Calculated properties

formula  space group  functional  magnetization M [μB per atom]
tetragonal Ti2CuH2 (titanium copper hydride)  I4/mmm  r2SCAN meta-GGA  0.00
Yb3Ga5O12  Ia-3d  r2SCAN meta-GGA  0.00
triclinic CsRhHF6  P-1  r2SCAN meta-GGA  0.11
rhombohedral intermetallic La6Al7  R-3m  r2SCAN meta-GGA  0.04
CaY2Mg6  P6/mmm  r2SCAN meta-GGA  0.08
tetragonal RuO2F2  P4_12_12  r2SCAN meta-GGA  0.00
cubic MnRuRhSi (manganese ruthenium rhodium silicide)  F-43m  r2SCAN meta-GGA  0.00
triclinic TiNaSi2O6  -  r2SCAN+U  0.00
triclinic CuMn5P6O24  P1  r2SCAN+U  0.39
tetragonal intermetallic Ni6RhPt  P4/mmm  r2SCAN meta-GGA  0.79
BSCCO-2212 (Bi2212)  Ccc2  r2SCAN+U+rVV10  0.00
tetragonal YCeO2Br2  P4mm  r2SCAN+rVV10  0.00
tetragonal intermetallic Ba4SrIn  P4/mmm  r2SCAN meta-GGA  0.00
trigonal Na2OsF6 (sodium osmium fluoride)  P-31m  r2SCAN meta-GGA  0.00
orthorhombic Rb5NpF9 (rubidium neptunium fluoride)  Cmc2_1  r2SCAN+U  0.20
tetragonal MoO5P  P4/n  r2SCAN+U+rVV10  0.14
tetragonal intermetallic Ti5WZn4  P4/mmm  r2SCAN meta-GGA  0.00
tetragonal intermetallic ScNi15Al4  P4/mmm  r2SCAN meta-GGA  0.21
tetragonal Mg2TaCo5B2 (magnesium tantalum cobalt boride)  P4/mbm  r2SCAN meta-GGA  0.00
cubic Sr2MgPtO6 (strontium magnesium platinum oxide)  Fm-3m  r2SCAN meta-GGA  0.00
monoclinic K17Fe5O16 (potassium iron oxide)  Cm  r2SCAN+U  0.13
monoclinic Nb9MoO25 (niobium molybdenum oxide)  C2  r2SCAN+U  0.03
monoclinic intermetallic Hf2V3Ga4  P2_1/c  r2SCAN meta-GGA  0.10
triclinic C2H20CuLi2N6O22P6  P-1  r2SCAN+rVV10  0.02
tetragonal Cs2CuHgBr6 (cesium copper mercury bromide)  I4/mmm  r2SCAN+U+rVV10  0.00
trigonal K3CeNb2O8 (potassium cerium niobium oxide)  P-3m1  r2SCAN+U  0.07
tetragonal La2NiIr4Ge3 (lanthanum nickel iridium germanide)  P-4m2  r2SCAN meta-GGA  0.00
triclinic Mn3F10 (manganese fluoride)  P-1  r2SCAN+U  0.00
orthorhombic CsBeMnS3 (cesium beryllium manganese sulfide)  Cmcm  r2SCAN meta-GGA  0.00
CeAuSn  P63/mmc  r2SCAN meta-GGA  0.00
tetragonal intermetallic MgFeRh2  P4/mmm  r2SCAN meta-GGA  1.10
KNp2Cl8  P-1  r2SCAN+rVV10  0.64